PBEsol run on Cd2SeTe [P3m1], biaxial ε∥ = +1.6%, (0001) plane finished: E_strain = 3.501 meV/atom, mean in-plane normal stress in the tension-positive convention = 1.200 GPa